Simulation summary

Q: What does HSE06 (partly with r2SCAN force constants) + T-matrix and Boltzmann transport give for a Sb substitutional on Zn in ZnTe (charge state +1, free-carrier scattering neglected, defect concentration 1 × 10²⁰ cm⁻³) (remark: the same calculation in r2SCAN missed its lab check on dopants that give free carriers; from a small supercell, whose images affect the defect strongly)?
A: The mean phonon-defect scattering rate at 0.5 THz (mass perturbation only) is 0.021 ns⁻¹, the mean phonon-defect scattering rate at 1 THz (mass perturbation only) is 0.82 ns⁻¹, the mean phonon-defect scattering rate at 1.5 THz (mass perturbation only) is 14 ns⁻¹ and the mean phonon-defect scattering rate at 2 THz (mass perturbation only) is 9.0 ns⁻¹.

Task: estimate the r2SCAN + T-matrix and Boltzmann transport result for a B substitutional on In in bixbyite In₂O₃ (C2 In site, +3 charge, spin-polarized with 1 unpaired electron(s), off-site B, phonon–carrier scattering neglected, defect density 1e20 cm⁻³) (remark: this method missed its lab check on dopants that give free carriers; leaves out scattering by the defect's spin or reorientation).
Answer: mean phonon-defect scattering rate at 0.5 THz (mass perturbation only) 0.012 ns⁻¹, mean phonon-defect scattering rate at 1 THz (mass perturbation only) 0.18 ns⁻¹, mean phonon-defect scattering rate at 1.5 THz (mass perturbation only) 0.85 ns⁻¹, mean phonon-defect scattering rate at 2 THz (mass perturbation only) 2.5 ns⁻¹, mean phonon-defect scattering rate at 3 THz (mass perturbation only) 11 ns⁻¹ and mean phonon-defect scattering rate at 4 THz (mass perturbation only) 35 ns⁻¹

Task: estimate the r2SCAN + T-matrix and Boltzmann transport result for C on In's site in wurtzite InN (P63mc) (charge +1, C relaxed off the site, no free-carrier scattering, 1e20 defects/cm³) (remark: this method missed its lab check on dopants that give free carriers).
Answer: mean phonon-defect scattering rate at 0.5 THz (mass perturbation only) 0.016 ns⁻¹, mean phonon-defect scattering rate at 1 THz (mass perturbation only) 0.23 ns⁻¹, mean phonon-defect scattering rate at 1.5 THz (mass perturbation only) 1.0 ns⁻¹, mean phonon-defect scattering rate at 2 THz (mass perturbation only) 3.0 ns⁻¹, mean phonon-defect scattering rate at 3 THz (mass perturbation only) 22 ns⁻¹ and mean phonon-defect scattering rate at 4 THz (mass perturbation only) 52 ns⁻¹

Task: estimate the r2SCAN + T-matrix and Boltzmann transport result for an Al substitutional on Ga in ZnInGaO₄ (R3m) (ordered model, charge q = 0, n_def = 1×10²⁰ cm⁻³) (remark: this method missed its lab check; the real, disordered material conducts heat much less well).
Answer: mean phonon-defect scattering rate at 1.5 THz (mass perturbation only) 0.19 ns⁻¹ and mean phonon-defect scattering rate at 4 THz (mass perturbation only) 2.5 ns⁻¹